evGW0@r2SCAN run on BeZnSiGeAs₄ [P1, No. 1] finished: theoretical VBM–CBM gap = 1.41 eV
PBEsol+DMFT run on VSiSe [P4/nmm, No. 129], constrained to the NbSiSe lattice finished: largest long-lived d-shell local moment in the paramagnetic state = 0.289 μ_B, max. d-shell μ_inst = 1.866 μ_B, m*/m_band = 1.324
HSE06+D3 run on BiNS₂F₆ [Cmmm, No. 65], +2.25% shear deformation between [100] and [010] (remark: doubtful) finished: hole eff. mass (directional harmonic avg.) = 1.490 m_e
LDA run on Mn₈O [Fm3̄m, No. 225] (remark: doubtful: the cell isn't fully relaxed) finished: mean atomic volume = 9.7 Å^3/atom
optB88-vdW run on V₇Mn [I4/mmm, No. 139] finished: mean atomic volume = 12.8 Å^3/atom
r²SCAN run on TiSiSe [P4/nmm] (remark: doubtful: it relaxed to a cell whose proportions differ from the given one's by over 8%; without LO-TO splitting) finished: top zone-centre optical mode = 425 cm⁻¹
EAM (force field) run on Ti₂TaMoCu₂ [P4mm, No. 99] finished: Hill shear modulus = 51.79 GPa, Hill-averaged Young's modulus = 136.5 GPa, elastic stiffness c11 = 161.6 GPa, elastic stiffness c12 = 103.0 GPa, elastic stiffness c13 = 107.7 GPa, elastic stiffness c33 = 161.5 GPa
PET-OMAD-S (machine-learned potential) run on Ta2Nb9 [C2/m], +3% uniaxial strain along [001] finished: strain-induced change in total energy = 2.348 meV per atom, uniaxial stress (tension positive) = 1.451 GPa
PBEsol+SOC run on Mg2Co2Pb [P4/mbm] finished: magnetization M = 0.21 μ_B/atom
PBEsol run on Ru3RhPt2 [P3m1] finished: near-Fermi-level density of states (DOS, window half-width ≈ 0.2 eV) = 1.094 states/eV per atom
PBEsol run on Cu₃AsSe₄ [Pmn2₁, No. 31], constrained to the Cu₃AsS₄ lattice finished: near-Fermi-level density of states (DOS, window half-width ≈ 0.4 eV) = 0.351 states/eV per atom
PBEsol run on NbRu₅CoAl₅ [I4̄m2, No. 119] finished: theoretical VBM–CBM gap = 0.00 eV